{"formula": "Cd3SSeTe", "sg": "Imm2, #44", "xc": "HSE06 hybrid DFT", "calculated band gap [eV]": 1.4}
{"formula": "CdHfN2", "sg": "I-42d, #122", "xc": "r2SCAN meta-GGA", "volume [Å³ per atom]": 16}